First-principles data

formula & system & method & remark & result \\
\hline
amorphous InGaZnO4 (cooled at 3 K/ps) & metal with the most spin at an O vacancy holding one H (charge 0; with one electron trapped on metals) & r2SCAN meta-GGA & not checked against measurements; a learned potential made the glass; this method's Ga and In couplings were 30 to 70% too small in two measured radicals; the isotropic part lacks core polarization; such forms are almost never the stable ones; most sites may ionize in a larger cell; some sites aren't minima in HSE06 & isotropic ¹¹⁵In hyperfine coupling, mean over 6 sites where that is In 3018 MHz; ¹¹⁵In isotropic hyperfine constant A_iso (lowest of the 6 sites at which that atom is In) 1143 MHz; maximum isotropic ¹¹⁵In hyperfine coupling constant among 6 sites where that atom is In 7256 MHz; scatter (1σ) of the isotropic ¹¹⁵In hyperfine coupling over 6 sites where that is In 2214 MHz \\
amorphous mixed oxide of indium, gallium and zinc in the atomic proportions 2:3:1 & In atom (neighbours O at 2.08, 2.10, 2.10, 2.20, 2.25 and 2.26 Å; nearest metal Ga at 2.99 Å; 6.74 Å from the defect) at an O vacancy holding one H (charge 0; as H on metal; the missing O was bonded to 1 In, 2 Ga and 1 Zn; nearest metals Ga at 1.8 Å, Ga at 2.2 Å, In at 2.4 Å, Zn at 2.9 Å and Ga at 3.6 Å) & HSE06 on r2SCAN geometries & not checked against measurements; a learned potential made the glass; it may ionize in a larger cell; this method's Ga and In couplings were 30 to 70% too small in two measured radicals; the isotropic part lacks core polarization; this form is never the stable one in HSE06 & isotropic ¹¹⁵In HFCC 161 MHz; smallest-magnitude principal value of the ¹¹⁵In hyperfine tensor 159 MHz; principal ¹¹⁵In hyperfine coupling constant of intermediate magnitude 159 MHz; largest-magnitude principal value of the ¹¹⁵In hyperfine tensor 166 MHz \\